First-principles data

## Ca3AgAu3 (space group Imm2)
r²SCAN results
DOS at EF with SOC: 0.44 per eV per atom

## FePt2 (space group I41/amd, tetragonal)
r²SCAN results
DOS at EF with SOC: 0.66 per eV per atom
cohesion energy calculated with SO coupling: 5.25 eV atom⁻¹